DFT results

Within r2SCAN, SmRh3B (Pm-3m) is found to have a permittivity at 633 nm (ε1) of 14 and a permittivity at 633 nm (ε2) of 28.
Within r2SCAN, PaCoAl (P-62m) is found to have a states at the Fermi level per eV per atom of its element (Pa 6d) of 0.36, a states at the Fermi level per eV per atom of its element (Pa 5f) of 0.79, a states at the Fermi level per eV per atom of its element (Co 3d) of 0.28 and a states at the Fermi level per eV per atom of its element (Al 3p) of 0.17.
orthorhombic Ba$_{2}$ZnAs$_{2}$ (Cmc2$_{1}$) was studied in r2SCAN+rVV10, where its mean Bader basin volume (Ba) equals 29.5 Å³, its mean Bader basin volume (Zn) equals 19.2 Å³ and its mean Bader basin volume (As) equals 39.8 Å³.
orthorhombic CaGa$_{6}$Al$_{2}$ (Immm) was studied in r2SCAN, where its colour CIELAB (L*) equals 87, its colour CIELAB (a*) equals -1, its colour CIELAB (b*) equals -3 and its colour CIELAB (C*) equals 3.
Within r2SCAN+U, monoclinic PuH$_{2}$CP$_{2}$O$_{6}$ (C2/m) is found to have a sizes of spin moments (with spin-orbit coupling, Pu) of 3.46 μB and a net spin moment (with spin-orbit coupling) of 3.85 μB per formula unit.
Within r2SCAN+rVV10, tetragonal CaGa$_{2}$Te$_{4}$ (I422) is found to have an electrons per atom (filled shells, Ga 4s) of 1.2, a band centre from the valence band top (filled shells, Ga 4s) of -6.71 eV, an electrons per atom (filled shells, Ga 4p) of 1.9, an electrons per atom (filled shells, Te 5s) of 1.7, a band centre from the valence band top (filled shells, Te 5s) of -10.64 eV and an electrons per atom (filled shells, Te 5p) of 4.5.
Within r2SCAN+rVV10, tetragonal KBa$_{4}$As$_{3}$O (I4/mcm) is found to have a mean Bader basin volume (K) of 21.8 Å³, a mean Bader basin volume (Ba) of 28.8 Å³, a mean Bader basin volume (As) of 41.0 Å³ and a mean Bader basin volume (O) of 18.3 Å³.
monoclinic Li$_{4}$HI$_{5}$ (Cm) was studied in r2SCAN+rVV10 shifted to the HSE06 gap, where its refractive index at long wavelengths equals 1.82, its electronic permittivity equals 3.31, its refractive index at 589 nm equals 1.86, its birefringence at long wavelengths equals 0.075, its birefringence at 589 nm equals 0.092 and its Abbe number equals 25.
NaSrNb2O6F (I-4m2) was studied in r2SCAN, where its mean Bader basin volume (Na) equals 9.7 Å³, its mean Bader basin volume (Sr) equals 15.3 Å³, its mean Bader basin volume (Nb) equals 9.6 Å³, its mean Bader basin volume (O) equals 16.9 Å³ and its mean Bader basin volume (F) equals 11.4 Å³.
tetragonal CeIr$_{2}$Sn$_{2}$ (P4/nmm) was studied in r2SCAN (remark: metallic, and in good metals electrons carry most of the heat), where its bulk over shear modulus equals 3.77, its longitudinal sound speed equals 3.95 km/s, its transverse sound speed equals 1.75 km/s, its mean sound speed equals 1.97 km/s, its Debye temperature equals 211 K and its minimum lattice thermal conductivity equals 0.53 W/(m K).
Within r2SCAN shifted to the HSE06 gap, Y2H2TeSe (P-3m1) is found to have a refractive index at 589 nm (across c) of 3.13 and a refractive index at 589 nm (along c) of 3.20.
monoclinic BaPb$_{4}$Zr$_{2}$Ti$_{3}$O$_{15}$ (Pm) was studied in r2SCAN, where its field gradient Vzz (Ba) equals 3.99 ×10²¹ V/m², its field gradient's asymmetry (Ba) equals 0.33, its quadrupole coupling size (Ba) equals 22.8 MHz and its highest NQR line (Ba) equals 11.6 MHz.